Relaxed structures from a DFT study of AlCl3 adsorbed on Al/Sc-terminated Al3Sc(111) precovered with 3.0 (Cp) per nm²

They can include metastable forms and reference structures, such as a clean host or a free molecule. Learned potentials proposed many of the starting structures, and made any amorphous part.

A slab (Al85C30Cl3H30Sc28), relaxed in rev-vdW-DF2 with the first 56 atoms held:
176
Lattice="15.3199 0 0 -7.66 13.2674 0 0 0 25" pbc="T T F"
Sc 0 0 6
Al 7.66 0 6
Al 2.736 0.948 6
Al 10.396 0.948 6
Sc 5.471 1.895 6
Al 13.131 1.895 6
Al 0.547 2.843 6
Al 8.207 2.843 6
Al 3.283 3.791 6
Sc 10.943 3.791 6
Al -1.641 4.738 6
Al 6.019 4.738 6
Sc 1.094 5.686 6
Al 8.754 5.686 6
Al -3.83 6.634 6
Al 3.83 6.634 6
Al -1.094 7.581 6
Sc 6.566 7.581 6
Al 1.641 8.529 6
Al 9.301 8.529 6
Sc -3.283 9.477 6
Al 4.377 9.477 6
Al -0.547 10.424 6
Al 7.113 10.424 6
Al -5.471 11.372 6
Sc 2.189 11.372 6
Al -2.736 12.32 6
Al 4.924 12.32 6
Al 6.019 0.316 8.364
Al 13.678 0.316 8.364
Al 1.094 1.264 8.364
Sc 8.754 1.264 8.364
Al 3.83 2.211 8.364
Al 11.49 2.211 8.364
Sc -1.094 3.159 8.364
Al 6.566 3.159 8.364
Al 1.641 4.107 8.364
Al 9.301 4.107 8.364
Sc 4.377 5.054 8.364
Al 12.037 5.054 8.364
Al -0.547 6.002 8.364
Al 7.113 6.002 8.364
Al 2.189 6.95 8.364
Sc 9.848 6.95 8.364
Al -2.736 7.897 8.364
Al 4.924 7.897 8.364
Sc 0 8.845 8.364
Al 7.66 8.845 8.364
Al -4.924 9.793 8.364
Al 2.736 9.793 8.364
Al -2.189 10.74 8.364
Sc 5.471 10.74 8.364
Al 0.547 11.688 8.364
Al 8.207 11.688 8.364
Sc -4.377 12.636 8.364
Al 3.283 12.636 8.364
Sc 12.038 0.626 10.697
Sc 2.19 2.535 10.733
Sc 7.665 4.424 10.719
Sc -2.184 6.323 10.698
Sc 3.294 8.212 10.703
Sc 8.757 10.118 10.696
Sc -1.094 12.006 10.724
Al 4.338 0.606 10.785
Al -0.554 1.557 10.801
Al 7.144 1.574 10.752
Al 9.859 2.545 10.806
Al 4.917 3.513 10.763
Al 12.556 3.471 10.8
Al 0 4.423 10.823
Al 2.716 5.367 10.794
Al 10.4 5.369 10.816
Al 5.482 6.32 10.826
Al 0.565 7.255 10.806
Al 8.192 7.286 10.791
Al -4.372 8.234 10.812
Al 6.026 9.149 10.796
Al -1.647 9.169 10.802
Al 1.118 10.112 10.808
Al -3.821 11.05 10.819
Al 3.808 11.067 10.78
Al 6.582 12.019 10.8
Al -6.031 12.969 10.828
Al 1.643 12.951 10.827
Al 0.453 2.785 13.045
Al 8.749 5.802 13.041
Al 3.799 6.56 13.044
Al 4.386 9.559 13.035
Al -0.478 10.37 13.037
Al 7.058 10.433 13.045
Al 4.947 12.269 13.038
Al 7.644 0.074 13.14
Al 10.348 1.011 13.072
Sc 5.478 1.909 13.107
Al 13.11 1.952 13.125
Al 8.169 2.784 13.107
Al -1.698 4.678 13.06
Al 11.438 6.683 13.066
Al -1.035 7.616 13.058
Al 1.607 8.522 13.119
Al 9.309 8.51 13.104
Al -5.435 11.431 13.073
Al 2.786 0.955 13.242
Al 3.375 3.792 13.157
Al 5.981 4.706 13.151
Al -2.764 12.413 13.155
Sc 1.058 5.623 13.612
Sc 6.502 7.59 13.643
Sc -3.244 9.508 13.621
Sc 10.861 3.851 13.704
Sc 2.182 11.415 13.67
Sc 7.646 13.251 13.736
H 1.693 3.195 15.692
H -0.877 4.042 15.693
C 1.353 4.228 15.699
H 8.347 4.433 15.715
C 0.005 4.675 15.718
C -2.331 10.537 15.744
C 9.416 4.236 15.763
C 10.454 5.203 15.813
H 10.322 6.281 15.78
H 4.054 7.146 15.759
C 5.119 7.355 15.756
C 5.691 8.652 15.791
H -0.969 8.762 15.821
C -1.978 9.162 15.793
H 5.129 9.578 15.813
C -3.744 10.624 15.833
H -1.65 11.386 15.764
C 2.59 12.681 15.825
C 14.066 0.135 15.934
H 10.629 0.43 15.853
C 10.006 2.956 15.928
C 2.19 5.361 15.865
C 0.011 6.084 15.877
C 6.171 6.406 15.873
C -3.17 8.404 15.902
C 7.097 8.511 15.918
C -4.266 9.309 15.929
C 1.189 10.869 15.946
H 6.443 11.162 15.904
C 3.388 11.513 15.889
H -4.295 11.556 15.897
C 6.977 12.105 15.892
C -6.935 12.24 15.937
C 1.224 12.284 15.865
H 0.366 12.952 15.927
C 1.029 0.358 16.017
H 13.004 0.364 15.975
C -0.195 1.074 16.019
H 9.447 2.028 16.008
C 11.683 4.522 15.996
H 3.269 5.316 15.984
H 6.052 5.327 15.967
C 1.364 6.509 15.968
H -0.869 6.708 15.995
C 7.39 7.125 15.976
H -3.222 7.328 16.036
H 7.811 9.321 16.04
C 2.524 10.39 15.953
H -6.232 11.417 15.996
H 4.468 11.501 15.969
H 2.022 0.789 16.12
H -0.307 2.144 16.147
C 11.407 3.13 16.068
H -2.669 4.993 16.141
H 10.01 9.037 16.068
H 2.834 9.356 16.078
H 0.301 10.262 16.069
H 8.369 6.695 16.153
H 1.694 7.527 16.16
H 12.138 2.35 16.268
Cl 6.32 2.185 16.351
Al 4.722 1.674 17.615
Cl 3.448 3.162 18.313
Cl -3.123 12.983 18.291

A slab (Al85C30Cl3H30Sc28), relaxed in rev-vdW-DF2 with the first 56 atoms held:
176
Lattice="15.3199 0 0 -7.66 13.2674 0 0 0 25" pbc="T T F"
Sc 0 0 6
Al 7.66 0 6
Al 2.736 0.948 6
Al 10.396 0.948 6
Sc 5.471 1.895 6
Al 13.131 1.895 6
Al 0.547 2.843 6
Al 8.207 2.843 6
Al 3.283 3.791 6
Sc 10.943 3.791 6
Al -1.641 4.738 6
Al 6.019 4.738 6
Sc 1.094 5.686 6
Al 8.754 5.686 6
Al -3.83 6.634 6
Al 3.83 6.634 6
Al -1.094 7.581 6
Sc 6.566 7.581 6
Al 1.641 8.529 6
Al 9.301 8.529 6
Sc -3.283 9.477 6
Al 4.377 9.477 6
Al -0.547 10.424 6
Al 7.113 10.424 6
Al -5.471 11.372 6
Sc 2.189 11.372 6
Al -2.736 12.32 6
Al 4.924 12.32 6
Al 6.019 0.316 8.364
Al 13.678 0.316 8.364
Al 1.094 1.264 8.364
Sc 8.754 1.264 8.364
Al 3.83 2.211 8.364
Al 11.49 2.211 8.364
Sc -1.094 3.159 8.364
Al 6.566 3.159 8.364
Al 1.641 4.107 8.364
Al 9.301 4.107 8.364
Sc 4.377 5.054 8.364
Al 12.037 5.054 8.364
Al -0.547 6.002 8.364
Al 7.113 6.002 8.364
Al 2.189 6.95 8.364
Sc 9.848 6.95 8.364
Al -2.736 7.897 8.364
Al 4.924 7.897 8.364
Sc 0 8.845 8.364
Al 7.66 8.845 8.364
Al -4.924 9.793 8.364
Al 2.736 9.793 8.364
Al -2.189 10.74 8.364
Sc 5.471 10.74 8.364
Al 0.547 11.688 8.364
Al 8.207 11.688 8.364
Sc -4.377 12.636 8.364
Al 3.283 12.636 8.364
Sc 12.032 0.638 10.696
Sc 2.196 2.532 10.706
Sc 7.663 4.424 10.701
Sc -2.186 6.31 10.717
Sc 3.277 8.218 10.717
Sc 8.756 10.113 10.712
Sc -1.086 12.003 10.705
Al 4.393 0.639 10.819
Al -0.528 1.564 10.799
Al 7.093 1.596 10.787
Al 9.863 2.54 10.798
Al 4.928 3.476 10.822
Al 12.581 3.479 10.814
Al -0.017 4.397 10.757
Al 2.769 5.372 10.752
Al 10.397 5.37 10.819
Al 5.48 6.35 10.794
Al 0.523 7.31 10.783
Al 8.19 7.267 10.81
Al -4.364 8.222 10.812
Al -1.676 9.152 10.797
Al 6.017 9.161 10.816
Al 1.097 10.112 10.831
Al -3.811 11.051 10.825
Al 3.815 11.072 10.802
Al 6.568 12.032 10.815
Al 1.64 12.942 10.801
Al -6.022 12.964 10.811
Al 7.652 0.099 13.044
Al 13.205 1.915 13.042
Al 5.974 4.835 13.042
Al -0.608 10.332 13.043
Al 2.791 0.914 13.073
Al 10.334 0.945 13.054
Al 8.257 2.805 13.052
Al 0.526 2.902 13.138
Al 3.264 3.87 13.11
Al -1.551 4.722 13.137
Sc 1.099 5.684 13.095
Al 8.77 5.736 13.117
Al 3.793 6.588 13.141
Al 11.434 6.655 13.069
Al 9.304 8.467 13.064
Al 4.373 9.575 13.057
Al 7.052 10.487 13.058
Al -5.424 11.434 13.063
Al 4.92 12.293 13.118
Al -2.762 12.359 13.13
Al -1.053 7.56 13.233
Al 1.594 8.467 13.168
Sc 10.979 3.779 13.608
Sc 2.103 11.373 13.61
Sc 0.031 0.029 13.692
Sc 5.475 1.989 13.666
Sc 6.52 7.647 13.667
Sc -3.323 9.471 13.74
H -0.272 12.279 15.649
C 12.331 3.491 15.74
H 7.303 3.688 15.741
H 4.701 4.426 15.726
H 0.289 9.638 15.71
C 1.012 10.449 15.709
C 0.722 11.839 15.688
H 11.446 1.437 15.816
C 11.303 2.513 15.782
C 6.448 3.018 15.77
H 13.403 3.31 15.759
C 5.083 3.409 15.752
C 11.72 4.769 15.808
C 5.594 8.713 15.781
C 7.004 8.859 15.83
H 4.884 9.534 15.781
C 1.313 0.281 15.869
H 2.384 0.446 15.904
C 14.364 0.611 15.95
C 0.3 1.276 15.892
C 4.292 2.243 15.901
C 10.06 3.188 15.899
C 10.315 4.582 15.917
H -3.053 5.704 15.875
C 5.29 7.329 15.877
C -3.844 8.316 15.938
C -4.67 9.466 15.883
H 9.566 9.454 15.889
H 7.531 9.805 15.874
C 2.411 10.296 15.875
C -3.836 10.612 15.944
C -6.975 12.279 15.911
C 1.943 12.544 15.859
H 9.7 0.352 15.963
C 5.168 1.13 16.03
C 6.498 1.612 15.951
H 3.211 2.244 15.998
H 0.46 2.351 15.956
H 9.096 2.71 16.035
C 6.519 6.623 15.984
H 4.293 6.898 15.958
H -4.204 7.295 15.987
C 7.575 7.568 15.963
C -2.497 8.748 16.024
H 2.912 9.343 16.017
C -2.492 10.169 16.026
H -6.457 11.331 15.992
H -4.172 11.644 15.987
C 2.987 11.592 15.973
C 6.943 12.482 15.968
H 7.402 1.027 16.084
H 13.398 1.086 16.066
H 9.57 5.362 16.058
H 8.631 7.35 16.096
H -1.626 8.105 16.132
H 6.191 11.705 16.074
H 4.877 0.101 16.225
H 6.629 5.559 16.159
H -1.624 10.803 16.165
H 4.031 11.82 16.172
Cl 1.74 5.073 16.389
Al 0.543 6.216 17.684
Cl -1.274 5.453 18.343
Cl 1.236 8.057 18.355

A slab (Al84C30H30Sc28), relaxed in rev-vdW-DF2 with the first 56 atoms held:
172
Lattice="15.3199 0 0 -7.66 13.2674 0 0 0 25" pbc="T T F"
Sc 0 0 6
Al 7.66 0 6
Al 2.736 0.948 6
Al 10.396 0.948 6
Sc 5.471 1.895 6
Al 13.131 1.895 6
Al 0.547 2.843 6
Al 8.207 2.843 6
Al 3.283 3.791 6
Sc 10.943 3.791 6
Al -1.641 4.738 6
Al 6.019 4.738 6
Sc 1.094 5.686 6
Al 8.754 5.686 6
Al -3.83 6.634 6
Al 3.83 6.634 6
Al -1.094 7.581 6
Sc 6.566 7.581 6
Al 1.641 8.529 6
Al 9.301 8.529 6
Sc -3.283 9.477 6
Al 4.377 9.477 6
Al -0.547 10.424 6
Al 7.113 10.424 6
Al -5.471 11.372 6
Sc 2.189 11.372 6
Al -2.736 12.32 6
Al 4.924 12.32 6
Al 6.019 0.316 8.364
Al 13.678 0.316 8.364
Al 1.094 1.264 8.364
Sc 8.754 1.264 8.364
Al 3.83 2.211 8.364
Al 11.49 2.211 8.364
Sc -1.094 3.159 8.364
Al 6.566 3.159 8.364
Al 1.641 4.107 8.364
Al 9.301 4.107 8.364
Sc 4.377 5.054 8.364
Al 12.037 5.054 8.364
Al -0.547 6.002 8.364
Al 7.113 6.002 8.364
Al 2.189 6.95 8.364
Sc 9.848 6.95 8.364
Al -2.736 7.897 8.364
Al 4.924 7.897 8.364
Sc 0 8.845 8.364
Al 7.66 8.845 8.364
Al -4.924 9.793 8.364
Al 2.736 9.793 8.364
Al -2.189 10.74 8.364
Sc 5.471 10.74 8.364
Al 0.547 11.688 8.364
Al 8.207 11.688 8.364
Sc -4.377 12.636 8.364
Al 3.283 12.636 8.364
Sc 12.032 0.637 10.697
Sc 2.204 2.512 10.734
Al -0.01 4.397 10.737
Sc 7.669 4.441 10.723
Sc -2.181 6.3 10.692
Sc 3.256 8.222 10.726
Sc 8.739 10.117 10.688
Sc -1.081 12.012 10.688
Al 4.415 0.622 10.82
Al -0.52 1.561 10.784
Al 7.099 1.599 10.791
Al 9.87 2.547 10.795
Al 4.928 3.471 10.823
Al 12.581 3.478 10.81
Al 2.782 5.367 10.757
Al 10.418 5.389 10.837
Al 5.478 6.357 10.793
Al 0.505 7.311 10.759
Al 8.218 7.289 10.846
Al -4.356 8.23 10.807
Al -1.68 9.149 10.794
Al 6.014 9.149 10.797
Al 1.067 10.114 10.85
Al -3.8 11.033 10.818
Al 3.811 11.067 10.804
Al 6.569 12.039 10.798
Al -6.004 12.932 10.841
Al 1.643 12.933 10.795
Al 7.664 0.076 13.026
Al 13.22 1.905 13.029
Al 5.953 4.84 13.035
Sc 1.08 5.703 13.038
Al 4.395 9.555 13.048
Al 7.047 10.482 13.007
Al 2.842 0.869 13.056
Al 10.336 0.931 13.053
Al 8.28 2.808 13.051
Al 0.523 2.924 13.133
Al 3.244 3.88 13.147
Al -1.549 4.733 13.09
Al 8.829 5.752 13.113
Al -3.819 6.763 13.13
Al 1.532 8.466 13.138
Al 9.434 8.556 13.122
Al -0.738 10.337 13.091
Al -5.342 11.286 13.109
Al 4.929 12.294 13.11
Al 3.779 6.605 13.17
Al -2.754 12.245 13.204
Al -1.139 7.588 13.273
Sc 0.069 0.019 13.585
Sc 5.493 1.98 13.622
Sc 11.002 3.781 13.594
Sc 6.563 7.638 13.611
Sc 2.116 11.343 13.583
Sc -3.308 9.461 14.362
C 1.463 0.234 15.693
H 2.537 0.388 15.704
C 6.534 2.964 15.718
H -1.832 3.327 15.688
C 5.178 3.385 15.729
C 12.414 3.494 15.698
H 7.403 3.616 15.691
H 4.818 4.41 15.726
C 7.175 8.84 15.737
H 0.371 9.526 15.677
H 7.709 9.783 15.739
C 1.091 10.341 15.684
C 0.787 11.729 15.692
C -6.83 12.232 15.744
H -0.214 12.153 15.673
C 0.458 1.233 15.793
H 11.56 1.424 15.778
C 11.402 2.5 15.755
C 11.787 4.764 15.786
H -3.006 5.713 15.826
C 7.759 7.551 15.833
C 5.764 8.688 15.781
H 5.049 9.503 15.822
C 2.496 10.199 15.822
H -6.305 11.283 15.775
C 14.523 0.573 15.907
C 6.557 1.553 15.883
C 4.364 2.233 15.88
H 0.626 2.305 15.88
C 10.152 3.156 15.903
C 10.386 4.554 15.922
C 6.709 6.602 15.92
C 5.474 7.305 15.893
H 8.823 7.343 15.899
H 3.012 9.248 15.924
C 3.059 11.499 15.938
C 2.005 12.442 15.86
C 7.094 12.443 15.886
H 9.759 0.25 15.983
H 7.45 0.947 15.991
C 5.218 1.1 15.98
H 3.286 2.254 16.006
H 4.485 6.867 16.018
H 6.344 11.67 16.023
H 13.568 1.053 16.085
H 9.199 2.66 16.056
H 9.635 5.321 16.089
H 6.831 5.538 16.086
H 4.106 11.733 16.12
H 4.91 0.073 16.157
H -4.114 7.267 16.548
C -3.745 8.287 16.523
C -2.386 8.693 16.541
C -4.552 9.45 16.539
H -1.521 8.033 16.561
H 9.684 9.461 16.593
C -2.357 10.112 16.568
C -3.696 10.579 16.563
H -1.467 10.729 16.633
H -4.017 11.617 16.616
